DFT results

compound & symmetry & system & method & remark & result & expt. \\
\hline
PbGePBi & No. 160 & - & DFT-LDA & - & mean density of states in a window of roughly ±0.2 eV centred on E$_{F}$ 0.399 states/eV per atom; ⟨v$_{F}$⟩ 6.808 10⁵ m/s & - \\
CePd2Ge2 & I4/mmm & under 8 GPa & r²SCAN & doubtful & mean density of states in a window of roughly ±0.2 eV centred on E$_{F}$ 1.058 states/eV per atom & - \\
PtAu & No. 221 & - & r²SCAN & - & mean density of states in a window of roughly ±0.2 eV centred on E$_{F}$ 0.689 states/eV per atom; ⟨v$_{F}$⟩ 5.001 10⁵ m/s; E − E(CuPt-type) 95.85 meV/atom & - \\
Au & Fm-3m & +1.5% biaxial strain in the (001) plane & GGA-PBE & - & mean density of states in a window of roughly ±0.2 eV centred on E$_{F}$ 0.291 states/eV per atom; ⟨v$_{F}$⟩ 13.32 10⁵ m/s; average in-plane stress (σ$_{xx}$ + σ$_{yy}$)/2 (tensile > 0) 0.379 GPa & - \\
PbSi3Ge4 & P3m1 & - & GGA-PBEsol & - & mean density of states in a window of roughly ±0.2 eV centred on E$_{F}$ 0.143 states/eV per atom & - \\
TiS$_{2}$ & No. 164 & -1.2% isotropic strain within the (0001) plane & r²SCAN+rVV10 & - & mean density of states in a window of roughly ±0.2 eV centred on E$_{F}$ 0.070 states/eV per atom; strain energy 3.685 meV/atom; average in-plane stress (σ$_{xx}$ + σ$_{yy}$)/2 (tensile > 0) -2.237 GPa & - \\
B2 RhAl & - & P = 7.5 GPa & DFT-LDA & - & mean density of states in a window of roughly ±0.2 eV centred on E$_{F}$ 0.240 states/eV per atom; ⟨v$_{F}$⟩ 6.124 10⁵ m/s & - \\
ZrLi & No. 221 & in the unit cell of ZrRu & WC & - & mean density of states in a window of roughly ±0.2 eV centred on E$_{F}$ 0.999 states/eV per atom; ⟨v$_{F}$⟩ 3.384 10⁵ m/s & - \\
NiPbC & No. 216 & - & GGA-PBEsol & - & mean density of states in a window of roughly ±0.2 eV centred on E$_{F}$ 0.544 states/eV per atom; ⟨v$_{F}$⟩ 5.420 10⁵ m/s & - \\
Sc$_{2}$V$_{2}$CoCu & No. 123 & - & vdW-DF-cx & - & mean density of states in a window of roughly ±0.2 eV centred on E$_{F}$ 0.802 states/eV per atom; spin polarization ratio near the Fermi energy 1.00 %; largest atomic spin magnetic moment 0.597 μ_B & - \\
Sc6CdB2Sb & P4/mmm & - & GGA-PBEsol & - & mean density of states in a window of roughly ±0.2 eV centred on E$_{F}$ 0.746 states/eV per atom & - \\
Pb$_{2}$ZnTe$_{3}$ & No. 139 & P = 0.5 GPa & GGA-PBE & doubtful & mean density of states in a window of roughly ±0.2 eV centred on E$_{F}$ 0.086 states/eV per atom & - \\
TiVSi$_{4}$ & No. 38 & - & revTPSS & - & mean density of states in a window of roughly ±0.2 eV centred on E$_{F}$ 0.509 states/eV per atom & - \\
zb-MnAs & - & - & r²SCAN & - & mean density of states in a window of roughly ±0.2 eV centred on E$_{F}$ 0.349 states/eV per atom; ⟨v$_{F}$⟩ 7.911 10⁵ m/s; spin polarization ratio near the Fermi energy 100 %; largest atomic spin magnetic moment 4.042 μ_B & MnAs (NiAs type, P63/mmc): ordered moment = 3.5 μB (powder, for Mn, 130 K, magnetic form factor extrapolated to zero scattering vector, neutron diffraction) \\
PtGe & R-3m & - & rev-vdW-DF2 & - & mean density of states in a window of roughly ±0.2 eV centred on E$_{F}$ 0.495 states/eV per atom; ⟨v$_{F}$⟩ 2.928 10⁵ m/s & - \\
CaAl$_{2}$ & No. 139 & - & AM05 & - & mean density of states in a window of roughly ±0.2 eV centred on E$_{F}$ 0.460 states/eV per atom & - \\